Relaxed structures from a DFT study of CCHCH2CHCCH2CH2CO adsorbed on Pt(111)

They can include metastable forms and reference structures, such as a clean host or a free molecule. Learned potentials proposed many of the starting structures, and made any amorphous part.

A slab (C8H8OPt76), relaxed in rev-vdW-DF2 with the first 38 atoms held:
93
Lattice="12.1874 0 0 -6.0937 10.5546 0 0 0 25" pbc="T T F"
Pt 0 0 6
Pt 4.811 0.555 6
Pt 9.622 1.111 6
Pt 2.245 1.667 6
Pt 7.056 2.222 6
Pt -0.321 2.777 6
Pt 4.49 3.333 6
Pt 9.301 3.889 6
Pt 1.924 4.444 6
Pt 6.735 5 6
Pt -0.641 5.555 6
Pt 4.169 6.111 6
Pt -3.207 6.666 6
Pt 1.604 7.222 6
Pt 6.414 7.777 6
Pt -0.962 8.333 6
Pt 3.849 8.888 6
Pt -3.528 9.444 6
Pt 1.283 9.999 6
Pt 3.207 0.37 8.283
Pt 8.018 0.926 8.283
Pt 0.641 1.481 8.283
Pt 5.452 2.037 8.283
Pt 10.263 2.592 8.283
Pt 2.886 3.148 8.283
Pt 7.697 3.703 8.283
Pt 0.321 4.259 8.283
Pt 5.132 4.814 8.283
Pt -2.245 5.37 8.283
Pt 2.566 5.925 8.283
Pt 7.377 6.481 8.283
Pt 0 7.036 8.283
Pt 4.811 7.592 8.283
Pt -2.566 8.147 8.283
Pt 2.245 8.703 8.283
Pt -5.132 9.258 8.283
Pt -0.321 9.814 8.283
Pt 4.49 10.369 8.283
Pt 1.629 0.2 10.534
Pt 11.234 1.293 10.522
Pt 1.3 2.967 10.53
Pt -1.293 4.072 10.526
Pt 0.956 5.733 10.53
Pt 0.635 8.501 10.512
Pt -1.913 9.644 10.524
Pt 2.897 10.174 10.517
Pt 6.428 0.766 10.559
Pt 3.888 1.904 10.587
Pt 8.646 2.41 10.556
Pt 6.121 3.523 10.641
Pt 3.561 4.625 10.563
Pt 8.309 5.184 10.609
Pt 5.796 6.276 10.582
Pt -1.644 6.84 10.566
Pt 3.228 7.378 10.553
Pt -4.162 7.95 10.568
Pt 5.484 9.051 10.579
Pt 0.03 0.082 12.832
Pt 4.815 0.539 12.824
Pt 9.678 1.099 12.814
Pt 2.273 1.7 12.844
Pt -0.285 2.801 12.824
Pt 9.378 3.858 12.821
Pt 1.923 4.453 12.818
Pt -0.614 5.557 12.836
Pt 1.593 7.221 12.828
Pt -0.953 8.331 12.824
Pt 3.805 8.928 12.825
Pt -3.5 9.488 12.807
Pt 1.278 9.941 12.794
Pt 4.124 6.164 12.888
Pt 6.335 7.931 12.891
Pt 7.135 2.095 13.013
Pt 4.478 3.314 13.04
Pt 6.734 4.833 13.047
Pt -3.122 6.671 12.971
C 7.395 6.464 14.002
C 5.351 4.376 14.581
C 4.621 5.652 14.842
C 6.67 7.235 14.94
C 7.4 1.909 14.978
H 5.327 1.591 15.404
H 3.666 5.458 15.363
O 8.466 1.612 15.463
H 7.214 8.005 15.498
C 5.396 6.742 15.594
C 6.16 2.182 15.815
H 4.73 7.605 15.753
C 5.785 3.662 15.851
H 6.625 4.237 16.286
H 4.945 3.76 16.566
H 5.65 6.362 16.607
H 6.382 1.84 16.838

A slab (C8H8OPt76), relaxed in rev-vdW-DF2 with the first 38 atoms held:
93
Lattice="12.1874 0 0 -6.0937 10.5546 0 0 0 25" pbc="T T F"
Pt 0 0 6
Pt 4.811 0.555 6
Pt 9.622 1.111 6
Pt 2.245 1.667 6
Pt 7.056 2.222 6
Pt -0.321 2.777 6
Pt 4.49 3.333 6
Pt 9.301 3.889 6
Pt 1.924 4.444 6
Pt 6.735 5 6
Pt -0.641 5.555 6
Pt 4.169 6.111 6
Pt -3.207 6.666 6
Pt 1.604 7.222 6
Pt 6.414 7.777 6
Pt -0.962 8.333 6
Pt 3.849 8.888 6
Pt -3.528 9.444 6
Pt 1.283 9.999 6
Pt 3.207 0.37 8.283
Pt 8.018 0.926 8.283
Pt 0.641 1.481 8.283
Pt 5.452 2.037 8.283
Pt 10.263 2.592 8.283
Pt 2.886 3.148 8.283
Pt 7.697 3.703 8.283
Pt 0.321 4.259 8.283
Pt 5.132 4.814 8.283
Pt -2.245 5.37 8.283
Pt 2.566 5.925 8.283
Pt 7.377 6.481 8.283
Pt 0 7.036 8.283
Pt 4.811 7.592 8.283
Pt -2.566 8.147 8.283
Pt 2.245 8.703 8.283
Pt -5.132 9.258 8.283
Pt -0.321 9.814 8.283
Pt 4.49 10.369 8.283
Pt 1.613 0.176 10.527
Pt 3.862 1.851 10.528
Pt 1.271 2.963 10.546
Pt 3.52 4.624 10.524
Pt 3.195 7.394 10.524
Pt 0.643 8.53 10.533
Pt 5.457 9.054 10.51
Pt -1.908 9.63 10.533
Pt 2.9 10.192 10.528
Pt 6.452 0.776 10.569
Pt 11.236 1.317 10.563
Pt 8.686 2.436 10.615
Pt 6.128 3.507 10.564
Pt -1.284 4.056 10.635
Pt 8.364 5.161 10.587
Pt 0.91 5.732 10.576
Pt 5.79 6.255 10.577
Pt -1.6 6.83 10.564
Pt -4.148 7.926 10.556
Pt 4.836 0.548 12.829
Pt 9.656 1.033 12.831
Pt 2.316 1.648 12.817
Pt 4.478 3.34 12.805
Pt 1.954 4.469 12.82
Pt 4.115 6.149 12.833
Pt 1.592 7.221 12.835
Pt 6.399 7.831 12.829
Pt -0.939 8.353 12.824
Pt 3.846 8.873 12.824
Pt -3.513 9.458 12.821
Pt 1.295 9.975 12.834
Pt 6.109 10.507 12.803
Pt 6.636 5.13 12.89
Pt -3.213 6.738 12.896
Pt 7.048 2.147 12.979
Pt -0.188 2.685 12.991
Pt 9.481 3.841 13.048
Pt -0.604 5.568 13.025
C 7.728 3.688 14.004
C -1.87 5.012 14.574
C -2.854 6.101 14.847
C 0.202 2.503 14.927
C 7.209 4.614 14.938
O 1.27 2.092 15.332
H -2.379 6.946 15.378
H 6.311 4.325 15.497
H 10.362 2.347 15.587
C 8.059 5.683 15.592
C -1.218 4.418 15.819
H 7.436 6.577 15.757
C -0.922 2.916 15.862
H -0.288 4.983 16.013
H 8.341 5.321 16.605
H -1.882 4.626 16.676
H -0.609 2.635 16.88

A slab (C8H8OPt76), relaxed in rev-vdW-DF2 with the first 38 atoms held:
93
Lattice="12.1874 0 0 -6.0937 10.5546 0 0 0 25" pbc="T T F"
Pt 0 0 6
Pt 4.811 0.555 6
Pt 9.622 1.111 6
Pt 2.245 1.667 6
Pt 7.056 2.222 6
Pt -0.321 2.777 6
Pt 4.49 3.333 6
Pt 9.301 3.889 6
Pt 1.924 4.444 6
Pt 6.735 5 6
Pt -0.641 5.555 6
Pt 4.169 6.111 6
Pt -3.207 6.666 6
Pt 1.604 7.222 6
Pt 6.414 7.777 6
Pt -0.962 8.333 6
Pt 3.849 8.888 6
Pt -3.528 9.444 6
Pt 1.283 9.999 6
Pt 3.207 0.37 8.283
Pt 8.018 0.926 8.283
Pt 0.641 1.481 8.283
Pt 5.452 2.037 8.283
Pt 10.263 2.592 8.283
Pt 2.886 3.148 8.283
Pt 7.697 3.703 8.283
Pt 0.321 4.259 8.283
Pt 5.132 4.814 8.283
Pt -2.245 5.37 8.283
Pt 2.566 5.925 8.283
Pt 7.377 6.481 8.283
Pt 0 7.036 8.283
Pt 4.811 7.592 8.283
Pt -2.566 8.147 8.283
Pt 2.245 8.703 8.283
Pt -5.132 9.258 8.283
Pt -0.321 9.814 8.283
Pt 4.49 10.369 8.283
Pt 1.59 0.18 10.508
Pt 1.305 2.939 10.527
Pt -1.278 4.062 10.526
Pt 3.55 4.607 10.525
Pt 0.981 5.731 10.519
Pt 5.766 6.286 10.529
Pt -1.591 6.859 10.534
Pt -4.177 7.957 10.545
Pt 6.415 0.715 10.581
Pt 11.191 1.292 10.557
Pt 3.879 1.803 10.581
Pt 8.647 2.383 10.568
Pt 6.118 3.488 10.552
Pt 8.347 5.198 10.561
Pt 3.199 7.414 10.561
Pt 0.616 8.523 10.634
Pt 5.41 9.069 10.561
Pt -1.91 9.624 10.585
Pt 2.849 10.161 10.588
Pt 2.276 1.659 12.85
Pt -0.251 2.776 12.822
Pt 4.487 3.338 12.831
Pt 9.324 3.884 12.817
Pt 1.96 4.411 12.824
Pt 6.701 4.997 12.835
Pt -0.616 5.492 12.791
Pt 4.165 6.087 12.84
Pt 1.589 7.126 12.836
Pt 6.394 7.76 12.824
Pt -3.572 9.475 12.786
Pt -6.044 10.549 12.819
Pt 9.711 1.176 12.893
Pt 7.051 2.27 12.917
Pt -3.245 6.59 12.859
Pt 4.811 0.573 13.028
Pt -1.051 8.245 12.976
Pt 3.869 8.831 12.984
Pt 1.167 9.894 13.041
C 2.868 10.149 14.052
C 6.14 0.26 14.576
C -1.844 8.114 14.764
C 6.845 1.547 14.864
C 9.255 0.616 14.984
O -2.678 7.223 14.998
H 6.173 2.248 15.391
H 10.193 0.542 15.544
C 8.172 1.452 15.627
H 8.561 2.469 15.792
C -1.577 9.151 15.837
H -2.444 9.833 15.753
C -0.286 9.96 15.798
H 0.571 9.287 15.982
H 7.972 1.034 16.638
H 5.761 0.089 16.666
H -1.663 8.636 16.808
